First-principles data

Formula & Case & Theory & Remark & Result \\
\hline
displacement of H$_2$O from [Ga(H$_2$O)$_6$]³⁺ by C$_2$H$_3$N to form [Ga(C$_2$H$_3$N)(H$_2$O)$_5$]³⁺ in aqueous solution & ligand, in any protonation state: acetonitrile & ωB97M-V/SMD//B3LYP-D4 with no outer waters & this method missed its lab check; the method's mean absolute error on like measurements is 8.1 log units & log10 of the association constant at 25 °C -2.6; standard free energy of reaction (ΔG°_r, 25 °C) 14.8 kJ mol⁻¹ \\
the aqueous equilibrium [Pd(H2O)4]²⁺ + C3H2O4²⁻ ⇌ [Pd(C3H2O4)(H2O)2] + 2 H2O & ligand, in any protonation state: malonate & r2SCAN-D4/SMD//B3LYP-D4 with no outer waters & the same calculation in ωB97M-V/SMD missed its lab check; the method's mean absolute error on like measurements is 8.8 log units & log10 of the association constant at 25 °C 28.5 \\
aqueous equilibrium [Cd(H2O)7]²⁺ + C2H4O7P2⁴⁻ ⇌ [Cd(C2H4O7P2)(H2O)4]²⁻ + 3 H2O & ligand, in any protonation state: 1-hydroxyethane-1,1-diphosphonate & r2SCAN-D4/SMD//B3LYP-D4 with 12 explicit outer waters & the same calculation in ωB97M-V/SMD missed its lab check; the method's mean absolute error on like measurements is 1.9 log units & log10 of the association constant at 25 °C 13.3 \\
binding of C$_6$H$_5$O$_7$³⁻ to [Fe(H$_2$O)$_6$]²⁺ in water to give [Fe(C$_6$H$_5$O$_7$)(H$_2$O)$_3$]⁻ and 3 H$_2$O & ligand, in any protonation state: citrate & ωB97M-V/SMD//B3LYP-D4 with 12 explicit outer waters & this method missed its lab check; the method's mean absolute error on like measurements is 1.8 log units & log10 of the association constant at 25 °C 10.6; standard free energy of reaction (ΔG°_r, 25 °C) -60.2 kJ mol⁻¹ \\
reaction [Co(H$_2$O)$_6$]³⁺ + HO$_2$⁻ ⇌ [Co(HO$_2$)(H$_2$O)$_5$]²⁺ + H$_2$O in aqueous solution & ligand, in any protonation state: peroxide & PBE0-D3(BJ)/SMD//B3LYP-D4 with no outer waters & the same calculation in ωB97M-V/SMD missed its lab check; the method's mean absolute error on like measurements is 8.8 log units; a ligand is largely a radical, so the oxidation state is only formal & log10 of the association constant at 25 °C 45.5 \\
reaction [Cr(H$_2$O)$_6$]³⁺ + H$_2$PO$_4$⁻ ⇌ [Cr(H$_2$PO$_4$)(H$_2$O)$_5$]²⁺ + H$_2$O in aqueous solution & ligand, in any protonation state: phosphate & r2SCAN-D4/SMD//B3LYP-D4 with 12 explicit outer waters & the same calculation in ωB97M-V/SMD missed its lab check; the method's mean absolute error on like measurements is 1.9 log units & log10 of the association constant at 25 °C 1.2 \\
anation of aqueous [Fe(H$_2$O)$_6$]²⁺ by F⁻ yielding [FeF(H$_2$O)$_5$]⁺ + H$_2$O & - & ωB97M-V/SMD//B3LYP-D4 with no outer waters & this method missed its lab check; the method's mean absolute error on like measurements is 8.1 log units & log10 of the association constant at 25 °C 15.6; standard free energy of reaction (ΔG°_r, 25 °C) -88.8 kJ mol⁻¹ \\
reaction of [Pb(H$_2$O)$_6$]²⁺ with C$_2$O$_4$²⁻ in water to give [Pb(C$_2$O$_4$)(H$_2$O)$_3$] and 3 H$_2$O & ligand, in any protonation state: oxalate & ωB97M-V/SMD//B3LYP-D4 with 12 explicit outer waters & this method missed its lab check; the method's mean absolute error on like measurements is 1.8 log units & log10 of the association constant at 25 °C 7.5; standard free energy of reaction (ΔG°_r, 25 °C) -43.0 kJ mol⁻¹ \\
the aqueous equilibrium [Sc(H2O)7]³⁺ + NO3⁻ ⇌ [Sc(NO3)(H2O)5]²⁺ + 2 H2O & ligand, in any protonation state: nitrate & r2SCAN-D4/SMD//B3LYP-D4 with no outer waters & the same calculation in ωB97M-V/SMD missed its lab check; the method's mean absolute error on like measurements is 8.8 log units & log10 of the association constant at 25 °C 7.5 \\
formation of [Ni(NH$_3$)$_5$(H$_2$O)]²⁺ from [Ni(NH$_3$)$_4$(H$_2$O)$_2$]²⁺ and NH$_3$ in aqueous solution with release of H$_2$O & - & ωB97M-V/SMD//B3LYP-D4 with 12 explicit outer waters & this method missed its lab check; the method's mean absolute error on like measurements is 1.8 log units & log10 of the association constant at 25 °C 3.8; standard free energy of reaction (ΔG°_r, 25 °C) -21.6 kJ mol⁻¹ \\
ligand substitution in water ([Cu(H$_2$O)$_4$]⁺ + C$_4$H$_5$NO$_4$²⁻ ⇄ [Cu(C$_4$H$_5$NO$_4$)(H$_2$O)]⁻ + 3 H$_2$O) & ligand, in any protonation state: L-aspartate & ωB97M-V/C-PCM//B3LYP-D4 with no outer waters & the same calculation in ωB97M-V/SMD missed its lab check & log10 of the association constant at 25 °C 14.5 \\
complex formation in water (C$_2$H$_4$NO$_2$⁻ + [Ru(H$_2$O)$_6$]³⁺ ⇌ [Ru(C$_2$H$_4$NO$_2$)(H$_2$O)$_4$]²⁺ + 2 H$_2$O) & ligand, in any protonation state: acetohydroxamate & PBE0-D3(BJ)/SMD//B3LYP-D4 with no outer waters & the same calculation in ωB97M-V/SMD missed its lab check; the method's mean absolute error on like measurements is 8.8 log units & log10 of the association constant at 25 °C 34.0 \\
formation of [Pb(C$_3$H$_4$N$_2$)(H$_2$O)$_5$]²⁺ from [Pb(H$_2$O)$_6$]²⁺ and C$_3$H$_4$N$_2$ in aqueous solution with release of H$_2$O & ligand, in any protonation state: pyrazole & ωB97M-V/SMD//B3LYP-D4 with 12 explicit outer waters & this method missed its lab check; the method's mean absolute error on like measurements is 1.8 log units & log10 of the association constant at 25 °C 2.7; standard free energy of reaction (ΔG°_r, 25 °C) -15.4 kJ mol⁻¹ \\
reaction [Al(H$_2$O)$_6$]³⁺ + CHO$_2$⁻ ⇌ [Al(CHO$_2$)(H$_2$O)$_5$]²⁺ + H$_2$O in aqueous solution & ligand, in any protonation state: formate & PBE0-D3(BJ)/SMD//B3LYP-D4 with 12 explicit outer waters & the same calculation in ωB97M-V/SMD missed its lab check; the method's mean absolute error on like measurements is 2.2 log units & log10 of the association constant at 25 °C 2.0 \\
formation of [Ru(C$_6$H$_5$N$_3$)(H$_2$O)$_5$]²⁺ from [Ru(H$_2$O)$_6$]²⁺ and C$_6$H$_5$N$_3$ in aqueous solution with release of H$_2$O & ligand, in any protonation state: benzotriazole & r2SCAN-D4/SMD//B3LYP-D4 with no outer waters & the same calculation in ωB97M-V/SMD missed its lab check; the method's mean absolute error on like measurements is 8.8 log units & log10 of the association constant at 25 °C 11.7 \\
equilibrium [TiCl$_4$(H$_2$O)$_2$](aq) + Cl⁻(aq) ⇌ [TiCl$_5$(H$_2$O)]⁻(aq) + H$_2$O & - & ωB97M-V/C-PCM//B3LYP-D4 with no outer waters & the same calculation in ωB97M-V/SMD missed its lab check & log10 of the association constant at 25 °C 3.7 \\
reaction [Pb(H$_2$O)$_6$]²⁺ + H$_2$PO$_4$⁻ ⇌ [Pb(H$_2$PO$_4$)(H$_2$O)$_4$]⁺ + 2 H$_2$O in aqueous solution & ligand, in any protonation state: phosphate & ωB97M-V/SMD//B3LYP-D4 with 12 explicit outer waters & this method missed its lab check; the method's mean absolute error on like measurements is 1.8 log units & log10 of the association constant at 25 °C 1.9; standard free energy of reaction (ΔG°_r, 25 °C) -11.1 kJ mol⁻¹ \\
displacement of H$_2$O from [Ru(H$_2$O)$_6$]³⁺ by NH$_2$OH to form [Ru(NH$_2$OH)(H$_2$O)$_5$]³⁺ in aqueous solution & ligand, in any protonation state: hydroxylamine & ωB97M-V/SMD//B3LYP-D4 with 12 explicit outer waters & this method missed its lab check; the method's mean absolute error on like measurements is 1.8 log units & log10 of the association constant at 25 °C 7.4; standard free energy of reaction (ΔG°_r, 25 °C) -42.1 kJ mol⁻¹ \\
the aqueous equilibrium [Ba(H2O)9]²⁺ + C2H3O2⁻ ⇌ [Ba(C2H3O2)(H2O)7]⁺ + 2 H2O & ligand, in any protonation state: acetate & r2SCAN-D4/SMD//B3LYP-D4 with 12 explicit outer waters & the same calculation in ωB97M-V/SMD missed its lab check; the method's mean absolute error on like measurements is 1.9 log units & log10 of the association constant at 25 °C 0.2 \\
complex formation in water (C$_2$H$_4$NO$_2$⁻ + [Al(H$_2$O)$_6$]³⁺ ⇌ [Al(C$_2$H$_4$NO$_2$)(H$_2$O)$_4$]²⁺ + 2 H$_2$O) & ligand, in any protonation state: acetohydroxamate & PBE0-D3(BJ)/SMD//B3LYP-D4 with 12 explicit outer waters & the same calculation in ωB97M-V/SMD missed its lab check; the method's mean absolute error on like measurements is 2.2 log units & log10 of the association constant at 25 °C 10.3 \\
complex formation in water (HO$_2$⁻ + [Bi(H$_2$O)$_8$]³⁺ ⇌ [Bi(H$_2$O$_2$)(OH)(H$_2$O)$_4$]²⁺ + 3 H$_2$O) & ligand, in any protonation state: peroxide & PBE0-D3(BJ)/SMD//B3LYP-D4 with 12 explicit outer waters & the same calculation in ωB97M-V/SMD missed its lab check; the method's mean absolute error on like measurements is 2.2 log units & log10 of the association constant at 25 °C 8.0 \\
complex formation in water (C$_3$H$_6$NO$_2$⁻ + [Ga(H$_2$O)$_6$]³⁺ ⇌ [Ga(C$_3$H$_6$NO$_2$)(H$_2$O)$_4$]²⁺ + 2 H$_2$O) & ligand, in any protonation state: L-alaninate & LC-ωPBE-D3(BJ)/SMD//B3LYP-D4 with no outer waters & the same calculation in ωB97M-V/SMD missed its lab check; the method's mean absolute error on like measurements is 8.8 log units & log10 of the association constant at 25 °C 23.8 \\
La(HO$_2$)$_2$(H$_2$O)$_5$+ + HO$_2$- = La(HO$_2$)$_3$(H$_2$O)$_3$ + 2 H$_2$O (in aqueous solution) & ligand, in any protonation state: peroxide & ωB97M-V/C-PCM//B3LYP-D4 with no outer waters & the same calculation in ωB97M-V/SMD missed its lab check & log10 of the association constant at 25 °C 15.0 \\
the aqueous equilibrium [Zn(H2O)6]²⁺ + C2H3N4⁻ ⇌ [Zn(C2H3N4)(H2O)5]⁺ + H2O & ligand, in any protonation state: 3-amino-1,2,4-triazole & ωB97M-V/C-PCM//B3LYP-D4 with no outer waters & the same calculation in ωB97M-V/SMD missed its lab check & log10 of the association constant at 25 °C 12.0 \\
formation of [Mn(C$_6$H$_5$N$_3$)(H$_2$O)$_5$]²⁺ from [Mn(H$_2$O)$_6$]²⁺ and C$_6$H$_5$N$_3$ in aqueous solution with release of H$_2$O & ligand, in any protonation state: benzotriazole & r2SCAN-D4/SMD//B3LYP-D4 with 12 explicit outer waters & the same calculation in ωB97M-V/SMD missed its lab check; the method's mean absolute error on like measurements is 1.9 log units & log10 of the association constant at 25 °C 0.3 \\
the aqueous equilibrium [Ru(C3H4N2)(H2O)5]³⁺ + C3H4N2 ⇌ [Ru(C3H4N2)2(H2O)4]³⁺ + H2O & ligand, in any protonation state: pyrazole & PBE0-D3(BJ)/SMD//B3LYP-D4 with 12 explicit outer waters & the same calculation in ωB97M-V/SMD missed its lab check; the method's mean absolute error on like measurements is 2.2 log units & log10 of the association constant at 25 °C 8.6 \\
the aqueous equilibrium [In(H2O)6]³⁺ + SO3²⁻ ⇌ [In(SO3)(H2O)5]⁺ + H2O & ligand, in any protonation state: sulfite & ωB97M-V/SMD//B3LYP-D4 with no outer waters & this method missed its lab check; the method's mean absolute error on like measurements is 8.1 log units & log10 of the association constant at 25 °C 24.5; standard free energy of reaction (ΔG°_r, 25 °C) -139.7 kJ mol⁻¹ \\
reaction [Ru(H$_2$O)$_6$]²⁺ + C$_2$H$_4$NO$_2$⁻ ⇌ [Ru(C$_2$H$_4$NO$_2$)(H$_2$O)$_4$]⁺ + 2 H$_2$O in aqueous solution & ligand, in any protonation state: glycinate & LC-ωPBE-D3(BJ)/SMD//B3LYP-D4 with no outer waters & the same calculation in ωB97M-V/SMD missed its lab check; the method's mean absolute error on like measurements is 8.8 log units & log10 of the association constant at 25 °C 20.3 \\
the aqueous equilibrium [In(H2O)6]³⁺ + C2H2N3⁻ ⇌ [In(C2H3N3)(OH)(H2O)4]²⁺ + H2O & ligand, in any protonation state: 1,2,4-triazole & ωB97M-V/SMD//B3LYP-D4 with 12 explicit outer waters plus a DLPNO-CCSD(T) correction found without them & the same calculation in ωB97M-V/SMD missed its lab check; the method's mean absolute error on like measurements is 2.3 log units & log10 of the association constant at 25 °C 8.3 \\
ligand exchange [Bi(H$_2$O)$_8$]³⁺ + Cl⁻ → [BiCl(H$_2$O)$_7$]²⁺ + H$_2$O in water & - & PBE0-D3(BJ)/SMD//B3LYP-D4 with 12 explicit outer waters & the same calculation in ωB97M-V/SMD missed its lab check; the method's mean absolute error on like measurements is 2.2 log units & log10 of the association constant at 25 °C 1.3 \\
the aqueous equilibrium [Zn(H2O)6]²⁺ + C6H5O7³⁻ ⇌ [Zn(C6H5O7)(H2O)3]⁻ + 3 H2O & ligand, in any protonation state: citrate & ωB97M-V/C-PCM//B3LYP-D4 with no outer waters & the same calculation in ωB97M-V/SMD missed its lab check & log10 of the association constant at 25 °C 28.1 \\
the aqueous equilibrium [In(H2PO4)(H2O)5]²⁺ + H2PO4⁻ ⇌ [In(H2PO4)2(H2O)4]⁺ + H2O & ligand, in any protonation state: phosphate & ωB97M-V/SMD//B3LYP-D4 with 12 explicit outer waters & this method missed its lab check; the method's mean absolute error on like measurements is 1.8 log units & log10 of the association constant at 25 °C 1.6; standard free energy of reaction (ΔG°_r, 25 °C) -9.0 kJ mol⁻¹ \\